DFT results

DFT-HSE06 run on substitutional fluorine impurity (F_O) in amorphous InGaZnO4, nearest neighbors of the original O atom: Ga (1.85 Å), Zn (2.05 Å), In (2.16 Å), In (2.55 Å) (remark: a learned potential made the glass; not checked against measurements; one site in one model) finished: energy of the oxygen vacancy filling reaction with half a molecule of F2 (defect charge 0 unfilled and +1 filled, Fermi level at the conduction band minimum, negative if favoured) = -4.68 eV, energy of the oxygen vacancy filling reaction with half a molecule of F2 (defect charge +2 unfilled and +1 filled, Fermi level at the conduction band minimum, negative if favoured) = -4.66 eV